DFT results

When the (1 0 0) surface plane of tetragonal MgMo₂Si₂ [P4/mbm] (6.6 Å film) is calculated with r²SCAN+SOC, the vacuum work function is 4.28 eV.
We ran DFT-LDA on the (10-10) surface of NbMn2 [P63/mmc] (12.4 Å film) and found that its vacuum work function is 3.95 eV.